Relaxed structures from a DFT study of these cases:
- an O vacancy with added H near the interface of SiO2 on Si(001)
- an O vacancy near the interface of SiO2 on Si(001)

They can include metastable forms and reference structures, such as a clean host or a free molecule. Learned potentials proposed many of the starting structures, and made any amorphous part.

A periodic cell (H6O85Si166, charge +2), relaxed in r2SCAN:
257
Lattice="12.1738 0 0 0 12.1738 0 -0.3008 0.1299 29.8115" pbc="T T T"
O 0.979 8.318 0.001
O 5.988 6.063 0.097
Si 9.374 11.236 0.123
O 3.816 1.382 0.211
Si 2.471 8.945 0.404
Si 2.266 0.918 0.535
O 10.426 10.068 0.481
Si 4.5 5.544 0.633
Si 11.743 7.664 0.629
Si 7.126 10.559 0.631
Si 5.295 1.915 0.695
Si 11.919 3.901 0.726
Si 7.477 6.614 0.657
Si 9.571 3.274 0.883
O 9.902 0.284 1.029
Si 2.33 10.978 1.679
Si 3.531 7.332 1.818
Si 6.122 0.074 1.922
Si 1.125 2.43 1.946
Si 7.216 8.58 1.928
Si 10.92 9.417 1.925
Si 8.428 4.961 2.025
Si 12.116 5.857 1.983
Si 4.833 3.73 2.07
Si 9.674 1.39 2.217
Si 4.182 11.556 3.142
Si 5.337 8.002 3.235
Si 0.525 10.412 3.162
Si 2.928 3.138 3.313
Si 1.778 6.635 3.256
Si 9.05 9.086 3.329
Si 7.814 0.686 3.43
Si 11.593 1.782 3.45
Si 6.657 4.281 3.404
Si 10.259 5.549 3.382
Si 1.135 8.545 4.539
Si 3.555 1.217 4.558
Si 6.003 6.174 4.638
Si 4.761 9.798 4.622
Si 10.889 3.676 4.693
Si 2.374 4.914 4.722
Si 8.452 10.958 4.664
Si -0.038 12.106 4.72
Si 7.216 2.479 4.784
Si 9.662 7.337 4.757
Si 1.79 0.607 6.016
Si 5.341 1.833 6.015
Si 0.531 4.304 6.049
Si 4.211 5.527 6.036
Si 11.532 7.967 6.016
Si 2.939 9.153 5.969
Si 6.603 10.366 6.002
Si 10.271 11.554 6.043
Si 9.076 3.069 6.075
Si 7.809 6.732 6.055
Si 9.678 1.225 7.394
Si 1.155 2.452 7.369
Si 4.787 3.675 7.377
Si 8.439 4.899 7.407
Si -0.068 6.134 7.392
Si 3.573 7.352 7.376
Si 7.213 8.56 7.402
Si 10.889 9.753 7.414
Si 2.367 10.964 7.38
Si 5.992 12.19 7.37
Si 7.828 0.63 8.724
Si 11.503 1.857 8.74
Si 2.971 3.076 8.741
Si 1.759 6.723 8.747
Si 4.182 11.574 8.747
Si 6.612 4.269 8.75
Si 10.272 5.522 8.75
Si 5.396 7.944 8.76
Si 9.05 9.145 8.766
Si 0.539 10.394 8.755
Si -0.069 0.054 10.116
Si 3.58 1.246 10.099
Si 7.234 2.447 10.099
Si 10.9 3.691 10.105
Si 2.382 4.897 10.111
Si 6.001 6.098 10.115
Si 9.635 7.307 10.136
Si 1.132 8.549 10.092
Si 4.797 9.768 10.118
Si 8.44 10.993 10.097
Si 9.057 3.084 11.45
Si 2.956 9.141 11.443
Si 1.751 0.669 11.478
Si 5.413 1.839 11.459
Si 0.575 4.269 11.47
Si 4.192 5.497 11.501
Si 7.809 6.693 11.513
Si 11.48 7.93 11.451
Si 6.621 10.403 11.47
Si 10.26 11.631 11.453
Si 9.669 1.293 12.829
Si 4.818 3.65 12.837
Si -0.02 6.105 12.796
Si 3.585 7.353 12.839
Si 7.167 8.557 12.816
Si 10.83 9.768 12.763
Si 2.359 10.976 12.762
Si 1.177 2.477 12.905
Si 8.416 4.844 12.882
Si 6.028 12.221 12.853
Si 10.346 5.456 14.114
Si 8.983 9.236 14.129
Si 0.497 10.364 14.067
Si 4.157 11.57 14.136
Si 7.856 0.74 14.217
Si 11.483 1.867 14.226
Si 1.783 6.697 14.211
Si 5.363 8.012 14.237
Si 3.06 3.014 14.264
Si 6.572 4.237 14.286
Si 9.636 7.307 15.34
Si 5.98 6.168 15.526
Si 1.233 8.597 15.493
Si 8.392 11.062 15.537
Si -0.128 12.125 15.469
Si 3.614 1.131 15.606
Si 10.864 3.687 15.623
Si 2.593 4.913 15.586
Si 4.764 9.852 15.621
Si 7.131 2.417 15.763
Si 11.317 8.431 16.406
Si 0.629 4.521 16.712
Si 7.929 6.591 16.72
Si 1.758 0.266 16.782
Si 10.333 11.287 16.843
Si 8.849 3.558 16.936
Si 2.829 9.539 16.947
Si 6.436 10.981 16.854
Si 5.508 1.113 17.044
Si 4.304 5.636 17.071
O 8.345 5.096 17.245
O 10.819 9.72 17.241
O 2.239 10.995 17.447
O 0.312 5.955 17.523
H 4.751 4.422 17.819
O 7.869 7.699 17.905
O 1.183 1.285 17.953
H 10.162 12.024 18.118
O 3.049 8.549 18.249
O 6.872 10.211 18.251
O 9.167 3.015 18.452
O 0.83 3.851 18.536
Si 4.112 7.381 18.69
Si 7.027 8.71 18.848
Si -0.008 5.351 19.003
O 5.538 8.095 18.951
Si 1.518 2.346 19.109
O 10.584 5.178 19.052
Si 4.52 1.469 19.228
O 3.128 2.412 19.255
Si 9.608 4.014 19.658
O 4.145 12.151 19.776
O 3.704 6.742 20.144
O 5.589 2.176 20.213
O 0.623 6.134 20.204
O 7.822 8.789 20.238
O 8.373 4.703 20.384
O 0.722 2.006 20.459
O 10.604 3.252 20.632
H 2.115 10.952 20.677
O 6.048 5.736 20.826
O 8 1.447 21.063
H 2.458 7.868 21.112
Si 3.436 11.429 21.082
O 10.603 0.747 21.218
O 8.676 11.115 21.15
Si 11.493 2.096 21.292
Si 4.684 6.374 21.422
Si 6.555 2.025 21.515
Si 7.265 4.942 21.532
Si 8.139 9.652 21.575
O 4.317 10.193 21.648
Si 9.076 0.398 21.69
Si 0.595 6.843 21.693
O 1.726 7.984 21.728
O 11.352 7.535 21.996
O 6.769 3.514 22.109
O 3.317 0.386 22.23
O 5.011 7.74 22.195
O 3.963 5.264 22.342
O 6.773 9.748 22.41
O 9.279 8.984 22.469
O 5.859 1.056 22.617
Si 5.242 9.287 22.616
O 0.811 5.593 22.679
O 11.795 2.597 22.788
O 7.808 5.84 22.757
O 3.944 2.704 23.146
Si 4.342 1.146 23.223
O 9.984 4.531 23.207
Si 10.455 8.169 23.19
O 8.976 0.532 23.296
Si 3.884 4.237 23.604
Si 10.996 3.478 23.905
Si 8.976 5.622 23.865
O 9.789 6.995 24.087
Si 1.088 5.256 24.235
O 11.357 9.083 24.18
O 4.943 9.447 24.202
O 2.463 4.442 24.332
O 11.279 0.225 24.449
Si 9.827 0.911 24.617
O 4.254 0.461 24.686
O 5.063 4.53 24.673
O 10.071 2.5 24.783
O -0.096 4.291 24.785
O 1.699 12.003 24.934
O 1.158 6.639 25.039
O 4.803 7.058 25.13
O 8.393 5.094 25.262
Si 5.426 8.515 25.453
O 7.055 8.498 25.569
Si 0.221 12.146 25.585
Si 11.196 9.349 25.79
Si 3.082 12.274 25.754
O 9.058 0.417 25.915
Si 4.956 5.629 25.866
O 9.593 9.413 26.003
O -0.231 10.723 26.253
Si 1.123 7.363 26.488
O 2.262 8.511 26.504
O 0.311 1.3 26.553
O 11.861 8.113 26.619
Si 8.092 9.246 26.578
O 2.906 1.39 26.723
Si 7.755 5.052 26.744
O 6.297 5.749 26.746
O 3.298 10.997 26.712
O 3.683 5.249 26.765
O 7.466 10.722 26.819
O 4.82 8.977 26.883
O 7.446 3.53 27.172
Si 8.271 12.07 27.203
Si 3.321 9.476 27.255
Si 1.552 1.92 27.45
O 1.75 3.542 27.603
O 1.389 6.196 27.598
O 7.259 1.011 27.768
Si 2.484 4.994 27.813
O 8.75 5.833 27.761
O 8.22 8.436 27.967
Si 7.281 2.499 28.399
O 9.328 11.714 28.371
Si 8.761 7.129 28.771
O 3.021 9.388 28.844
O 1.268 1.206 28.879
H -0.148 4.274 29.131
O 5.891 2.607 29.241
H 6.043 10.471 29.197
O 8.562 2.783 29.339
O 3.17 5.137 29.275
O 10.284 7.399 29.319

A periodic cell (H6O85Si166, charge +2), relaxed in r2SCAN:
257
Lattice="12.1738 0 0 0 12.1738 0 -0.3008 0.1299 29.8115" pbc="T T T"
O 0.97 8.312 0.012
O 5.969 6.063 0.106
Si 9.374 11.249 0.083
O 3.823 1.38 0.23
Si 2.467 8.94 0.379
Si 2.267 0.931 0.525
O 10.424 10.083 0.477
Si 4.469 5.557 0.602
Si 11.722 7.668 0.616
Si 7.127 10.563 0.608
Si 5.306 1.919 0.685
Si 11.909 3.907 0.729
Si 7.461 6.614 0.66
Si 9.557 3.28 0.889
O 9.888 0.3 0.998
Si 2.33 10.976 1.692
Si 3.523 7.336 1.838
Si 6.125 0.066 1.925
Si 7.205 8.587 1.929
Si 10.905 9.428 1.921
Si 1.112 2.433 1.961
Si 8.412 4.96 2.035
Si 12.102 5.863 2
Si 4.814 3.738 2.063
Si 9.665 1.379 2.208
Si 4.186 11.544 3.144
Si 5.335 7.995 3.243
Si 0.524 10.394 3.162
Si 2.929 3.122 3.315
Si 1.771 6.627 3.262
Si 9.044 9.071 3.329
Si 7.814 0.666 3.434
Si 6.642 4.269 3.405
Si 10.247 5.535 3.394
Si 11.581 1.764 3.451
Si 3.561 1.2 4.578
Si 1.133 8.534 4.566
Si 4.76 9.787 4.644
Si 10.881 3.657 4.711
Si 2.364 4.895 4.738
Si 5.993 6.158 4.657
Si 8.452 10.941 4.683
Si -0.04 12.091 4.731
Si 7.211 2.46 4.792
Si 9.653 7.325 4.773
Si 1.79 0.581 6.027
Si 5.345 1.813 6.035
Si 11.527 7.944 6.031
Si 2.941 9.134 5.99
Si 6.604 10.344 6.021
Si 9.068 3.047 6.089
Si 0.528 4.278 6.064
Si 4.207 5.499 6.052
Si 7.806 6.709 6.072
Si 10.271 11.532 6.056
Si 9.677 1.203 7.416
Si 1.153 2.422 7.391
Si 4.783 3.646 7.408
Si 8.433 4.875 7.432
Si -0.07 6.108 7.413
Si 3.571 7.324 7.401
Si 7.209 8.535 7.428
Si 10.888 9.731 7.434
Si 2.371 10.943 7.405
Si 5.997 12.171 7.399
Si 7.832 0.605 8.753
Si 11.502 1.823 8.762
Si 2.971 3.033 8.768
Si 6.613 4.237 8.78
Si 10.279 5.483 8.769
Si 1.762 6.683 8.77
Si 5.397 7.906 8.788
Si 9.05 9.115 8.786
Si 0.539 10.363 8.774
Si 4.184 11.546 8.771
Si 3.58 1.206 10.137
Si 7.244 2.421 10.14
Si 10.904 3.653 10.132
Si 2.374 4.849 10.14
Si 9.642 7.272 10.146
Si 1.135 8.514 10.106
Si 4.798 9.737 10.143
Si 8.448 10.966 10.122
Si -0.063 12.192 10.139
Si 5.994 6.058 10.151
Si 1.751 0.615 11.514
Si 5.419 1.801 11.488
Si 9.076 3.053 11.493
Si 0.576 4.215 11.509
Si 4.185 5.446 11.54
Si 7.827 6.641 11.527
Si 11.489 7.884 11.47
Si 2.954 9.101 11.465
Si 6.626 10.362 11.493
Si 10.268 11.589 11.48
Si -0.02 6.06 12.818
Si 7.206 8.509 12.81
Si 10.847 9.723 12.78
Si 2.338 10.916 12.804
Si 9.695 1.25 12.86
Si 1.184 2.418 12.945
Si 4.822 3.596 12.881
Si 8.45 4.82 12.928
Si 3.545 7.303 12.859
Si 6.033 12.182 12.882
Si 0.497 10.264 14.134
Si 7.876 0.687 14.236
Si 10.369 5.455 14.193
Si 5.384 7.942 14.186
Si 9.015 9.149 14.156
Si 4.15 11.515 14.157
Si 11.495 1.82 14.283
Si 3.064 2.964 14.314
Si 6.603 4.184 14.313
Si 1.756 6.646 14.269
Si 9.766 7.345 15.441
Si 5.989 6.13 15.505
Si 8.418 10.987 15.517
Si -0.126 12.047 15.507
Si 2.529 4.849 15.617
Si 1.037 8.471 15.582
Si 4.783 9.745 15.564
Si 3.602 1.06 15.657
Si 10.937 3.677 15.656
Si 7.179 2.355 15.797
Si 7.96 6.589 16.676
Si 2.829 9.313 16.834
Si 6.444 10.9 16.813
Si 1.779 12.238 16.842
Si 8.916 3.554 16.932
Si 0.694 4.313 16.945
Si 10.32 11.228 16.888
Si 5.55 1.022 17.031
Si 4.326 5.542 17.044
Si 11.295 8.248 17.024
O 8.284 5.056 17.137
O 2.334 10.78 17.341
O 10.764 9.742 17.466
O 0.449 5.782 17.597
H 4.817 4.313 17.736
O 7.876 7.64 17.919
H 10.078 12.115 18.052
O 1.269 0.736 18.23
O 1.039 3.323 18.185
O 3.074 8.392 18.17
O 6.884 10.157 18.216
O 9.32 3.182 18.469
Si 11.672 6.571 18.656
Si 4.156 7.281 18.672
Si 7.045 8.671 18.85
O 10.376 5.636 18.941
O 5.554 8.059 18.957
Si 1.589 2.08 19.057
Si 4.609 1.345 19.228
O 3.2 2.187 19.216
Si 9.75 4.287 19.597
O 4.334 12.022 19.825
O 0.351 6.781 20.006
O 3.716 6.716 20.139
O 5.595 2.175 20.202
O 7.864 8.826 20.23
O 8.473 4.735 20.448
O 0.803 1.996 20.463
O 10.889 3.58 20.466
H 2.099 11.082 20.576
O 6.105 5.767 20.75
O 7.961 1.471 21.034
O 10.555 0.992 21.053
O 8.769 11.171 21.138
Si 3.435 11.41 21.063
Si 11.543 2.282 21.157
H 2.378 8.26 21.162
Si 4.736 6.375 21.373
Si 6.546 2.072 21.509
Si 7.299 4.983 21.508
Si 8.1 9.753 21.547
Si 9.112 0.5 21.618
Si 0.487 7.157 21.578
O 4.118 10.076 21.677
O 1.66 8.243 21.799
O 11.246 7.794 22.01
O 6.765 3.566 22.086
O 3.357 0.366 22.218
O 5.087 7.724 22.181
O 6.654 9.933 22.233
O 4.062 5.237 22.283
O 0.751 5.831 22.489
O 9.083 9.072 22.615
Si 5.21 9.29 22.565
O 5.859 1.144 22.655
O 11.755 2.683 22.706
O 7.754 5.905 22.762
O 9.054 0.637 23.233
Si 4.331 1.169 23.221
O 3.845 2.703 23.184
O 9.899 4.566 23.164
Si 10.341 8.295 23.237
Si 3.858 4.261 23.552
Si 10.983 3.563 23.824
Si 8.937 5.679 23.844
Si 1.048 5.434 24.033
O 9.765 7.04 24.095
O 2.42 4.615 24.178
O 11.253 9.202 24.226
O 4.995 9.447 24.172
O 11.3 0.261 24.45
Si 9.864 0.988 24.578
O -0.113 4.46 24.622
O 4.251 0.476 24.692
O 5.015 4.516 24.664
O 10.145 2.568 24.783
O 1.126 6.771 24.929
O 1.7 12.01 24.971
O 4.798 7.064 25.112
O 8.371 5.136 25.25
Si 5.433 8.516 25.429
O 7.059 8.495 25.6
Si 0.218 12.179 25.599
Si 3.09 0.124 25.764
Si 4.932 5.629 25.834
Si 11.166 9.412 25.836
O 9.056 0.47 25.863
O 9.578 9.44 26.119
O -0.258 10.783 26.308
Si 1.109 7.411 26.408
O 2.257 8.553 26.476
O 0.306 1.339 26.563
O 11.859 8.164 26.621
Si 8.058 9.276 26.616
O 2.909 1.418 26.737
Si 7.733 5.085 26.721
O 3.664 5.256 26.745
O 6.26 5.745 26.74
O 3.314 11.033 26.747
O 7.445 10.765 26.806
O 4.817 8.988 26.859
O 7.458 3.562 27.175
Si 3.324 9.495 27.231
Si 8.283 12.105 27.152
Si 1.549 1.95 27.442
O 1.363 6.224 27.509
O 1.728 3.569 27.612
O 8.716 5.883 27.745
O 7.279 1.037 27.754
Si 2.45 5.031 27.766
O 8.15 8.487 28.031
O 9.331 11.729 28.335
Si 7.29 2.52 28.383
Si 8.725 7.157 28.769
O 3.02 9.373 28.831
O 1.27 1.237 28.883
H -0.148 4.273 29.137
O 5.9 2.61 29.239
O 3.123 5.202 29.248
H 6.019 10.472 29.192
O 8.561 2.8 29.343
O 10.257 7.414 29.321

A periodic cell (H6O85Si166, charge +1, net moment 1 μB), relaxed in r2SCAN:
257
Lattice="12.1738 0 0 0 12.1738 0 -0.3008 0.1299 29.8115" pbc="T T T"
O 0.977 8.32 0
O 5.985 6.067 0.094
Si 9.371 11.24 0.127
O 3.816 1.386 0.209
Si 2.47 8.947 0.404
Si 2.267 0.92 0.538
O 10.426 10.074 0.485
Si 4.498 5.546 0.633
Si 11.741 7.667 0.633
Si 7.124 10.564 0.635
Si 5.295 1.919 0.696
Si 11.918 3.905 0.728
Si 7.474 6.618 0.657
Si 9.569 3.278 0.886
O 9.899 0.292 1.027
Si 2.33 10.98 1.682
Si 3.529 7.335 1.819
Si 6.121 0.079 1.925
Si 1.124 2.432 1.948
Si 7.215 8.584 1.93
Si 10.92 9.42 1.929
Si 8.425 4.965 2.027
Si 12.114 5.861 1.985
Si 4.832 3.734 2.07
Si 9.672 1.394 2.22
Si 4.18 11.561 3.148
Si 5.335 8.007 3.237
Si 0.524 10.416 3.166
Si 2.927 3.142 3.315
Si 1.776 6.64 3.259
Si 9.049 9.091 3.333
Si 7.812 0.691 3.434
Si 6.655 4.286 3.407
Si 10.256 5.554 3.385
Si 11.591 1.786 3.452
Si 1.134 8.549 4.544
Si 3.553 1.222 4.564
Si 6 6.18 4.641
Si 4.76 9.803 4.627
Si 10.885 3.682 4.697
Si 2.372 4.919 4.725
Si 8.451 10.963 4.669
Si -0.04 12.111 4.723
Si 7.213 2.485 4.789
Si 9.66 7.342 4.761
Si 1.787 0.613 6.021
Si 5.339 1.839 6.022
Si 4.209 5.534 6.04
Si 11.53 7.973 6.02
Si 2.937 9.159 5.974
Si 6.602 10.372 6.009
Si 10.27 11.56 6.048
Si 9.072 3.076 6.081
Si 0.527 4.311 6.052
Si 7.807 6.738 6.06
Si 9.677 1.232 7.4
Si 1.15 2.459 7.374
Si 4.783 3.684 7.383
Si 8.435 4.907 7.415
Si -0.07 6.141 7.397
Si 3.572 7.358 7.382
Si 7.212 8.565 7.408
Si 10.886 9.758 7.42
Si 2.364 10.969 7.384
Si 5.991 12.197 7.378
Si 7.829 0.638 8.732
Si 11.499 1.864 8.749
Si 2.966 3.087 8.744
Si 6.606 4.281 8.759
Si 10.27 5.531 8.756
Si 1.755 6.733 8.753
Si 5.394 7.95 8.767
Si 9.048 9.149 8.773
Si 0.536 10.399 8.762
Si 4.178 11.578 8.751
Si -0.073 0.058 10.122
Si 3.573 1.254 10.095
Si 7.238 2.461 10.106
Si 10.899 3.702 10.113
Si 2.376 4.908 10.118
Si 5.995 6.108 10.13
Si 9.635 7.314 10.146
Si 1.127 8.555 10.103
Si 4.791 9.773 10.125
Si 8.439 10.999 10.103
Si 5.409 1.846 11.449
Si 1.753 0.671 11.478
Si 9.059 3.106 11.463
Si 0.57 4.288 11.482
Si 4.178 5.515 11.516
Si 7.806 6.703 11.524
Si 11.477 7.938 11.467
Si 2.951 9.149 11.453
Si 6.617 10.402 11.472
Si 10.259 11.627 11.462
Si 6.017 0.055 12.843
Si 9.667 1.3 12.822
Si 4.821 3.655 12.827
Si -0.023 6.117 12.823
Si 7.179 8.569 12.827
Si 10.827 9.772 12.787
Si 2.339 10.979 12.772
Si 1.176 2.485 12.896
Si 8.433 4.869 12.907
Si 3.559 7.364 12.868
Si 0.505 10.34 14.089
Si 4.152 11.567 14.128
Si 7.845 0.744 14.2
Si 11.485 1.87 14.214
Si 3.067 3.014 14.249
Si 10.344 5.52 14.166
Si 5.363 8.019 14.228
Si 8.991 9.208 14.155
Si 6.571 4.247 14.279
Si 1.75 6.745 14.263
Si 9.733 7.389 15.442
Si -0.134 12.125 15.448
Si 5.997 6.18 15.517
Si 8.385 11.068 15.506
Si 3.606 1.129 15.598
Si 10.864 3.686 15.607
Si 2.605 4.913 15.564
Si 1.083 8.602 15.58
Si 4.744 9.844 15.616
Si 7.128 2.419 15.748
Si 0.653 4.469 16.683
Si 7.968 6.596 16.686
Si 1.748 0.25 16.77
Si 6.434 10.97 16.827
Si 10.303 11.347 16.824
Si 8.85 3.556 16.921
Si 11.307 8.37 16.887
Si 2.784 9.507 16.913
Si 5.509 1.102 17.025
Si 4.316 5.637 17.052
O 8.345 5.089 17.231
O 10.748 9.85 17.36
O 2.247 10.988 17.431
O 0.372 5.891 17.503
H 4.766 4.429 17.807
O 7.84 7.668 17.908
O 1.189 1.252 17.965
H 10.092 12.223 18.006
O 3.043 8.544 18.239
O 6.874 10.202 18.227
O 9.156 3.008 18.441
O 0.845 3.806 18.554
Si 4.109 7.383 18.671
Si 7.019 8.703 18.83
O 10.611 5.146 19.038
Si 0.02 5.318 18.979
O 5.524 8.107 18.969
Si 1.524 2.314 19.115
Si 4.533 1.451 19.211
O 3.135 2.38 19.269
Si 9.62 3.999 19.64
O 4.176 12.132 19.775
O 3.706 6.729 20.13
O 5.599 2.162 20.204
O 0.634 6.106 20.19
O 7.814 8.788 20.225
O 8.398 4.701 20.385
O 0.73 1.968 20.471
O 10.597 3.217 20.622
H 2.129 10.944 20.665
O 6.059 5.732 20.814
O 8.01 1.443 21.067
H 2.454 7.858 21.076
Si 3.452 11.415 21.069
O 10.609 0.722 21.239
O 8.664 11.109 21.16
Si 11.497 2.075 21.286
Si 4.688 6.363 21.4
Si 6.561 2.021 21.504
Si 7.277 4.938 21.517
Si 8.137 9.637 21.562
O 4.323 10.177 21.646
Si 9.077 0.388 21.695
Si 0.602 6.826 21.666
O 1.734 7.966 21.709
O 11.361 7.519 21.985
O 6.774 3.511 22.097
O 3.33 0.368 22.225
O 5.009 7.719 22.197
O 3.975 5.247 22.325
O 6.779 9.719 22.416
O 9.285 8.97 22.451
O 5.869 1.058 22.617
Si 5.245 9.266 22.609
O 0.818 5.585 22.668
O 11.798 2.589 22.781
O 7.811 5.831 22.753
O 3.942 2.692 23.148
Si 4.35 1.136 23.214
O 9.989 4.525 23.202
Si 10.461 8.158 23.171
O 8.972 0.526 23.303
Si 3.891 4.229 23.59
Si 11.004 3.473 23.895
Si 8.98 5.616 23.856
O 9.795 6.989 24.078
Si 1.096 5.252 24.221
O 11.356 9.076 24.166
O 4.941 9.434 24.196
O 2.474 4.444 24.325
O 11.28 0.222 24.447
Si 9.829 0.911 24.615
O 4.259 0.454 24.683
O 5.068 4.524 24.664
O 10.079 2.499 24.78
O -0.086 4.286 24.775
O 1.701 12 24.929
O 1.164 6.635 25.028
O 4.8 7.051 25.134
O 8.402 5.092 25.258
Si 5.425 8.509 25.449
O 7.053 8.494 25.569
Si 0.223 12.14 25.58
Si 3.085 12.27 25.747
Si 11.196 9.34 25.775
O 9.068 0.423 25.922
Si 4.958 5.619 25.86
O 9.595 9.408 25.996
O -0.228 10.713 26.242
Si 1.126 7.356 26.477
O 2.262 8.508 26.499
O 0.314 1.29 26.553
O 11.862 8.104 26.606
Si 8.094 9.245 26.572
O 2.908 1.385 26.719
Si 7.761 5.05 26.739
O 6.3 5.741 26.739
O 3.296 10.994 26.707
O 3.69 5.233 26.764
O 7.472 10.723 26.811
O 4.819 8.975 26.88
O 7.453 3.527 27.169
Si 8.275 12.07 27.203
Si 3.319 9.473 27.251
Si 1.554 1.913 27.448
O 1.752 3.535 27.602
O 1.393 6.19 27.587
O 7.262 1.01 27.768
Si 2.487 4.988 27.809
O 8.75 5.835 27.759
O 8.222 8.438 27.963
Si 7.283 2.499 28.4
O 9.328 11.711 28.373
Si 8.759 7.131 28.771
O 3.017 9.386 28.84
O 1.271 1.201 28.878
H -0.151 4.278 29.133
O 5.891 2.607 29.237
H 6.046 10.477 29.197
O 8.562 2.785 29.34
O 3.169 5.139 29.272
O 10.283 7.403 29.319
